Simulation summary

PET-OMat-S (machine-learned potential) run on TaRbF6 in Fm-3m, +2% uniaxial deformation along [001] finished: strain energy = 1.023 meV/atom, σ (uniaxial, tension positive) = 0.579 GPa
AM05 run on Rh2SrAs2 in I4/mmm, +2.4% uniaxial deformation along [001] finished: electronic DOS in a window of about ±0.2 eV centered on the Fermi energy = 0.555 states/eV per atom, strain energy = 1.774 meV/atom, σ (uniaxial, tension positive) = 1.254 GPa
DFT (PBEsol) run on ordered Nb0.5Ta0.5Mo2 in Cmm2 finished: bulk elastic modulus = 251 GPa
vdW-DF2 run on Ni6Ru3WMo2 in C2/m finished: average volume per atom = 14 Å^3/atom
hybrid DFT (HSE06) run on Y6SbO12 in R-3 finished: frequency of the lowest Γ-point optical mode (negative values denote imaginary frequencies) = -74.38 1/cm
PET-OMat-S (machine-learned potential) run on SnAu3NiAg in R3m finished: highest Gamma-point phonon wavenumber of the calculated cell = 244.7 1/cm
DFT (PBEsol) run on MgRuCoSi in F-43m finished: average volume per atom = 12 Å^3/atom
OFR2 run on NiLaCa2Sr in P4/mmm finished: calculated bandgap = 0.0 eV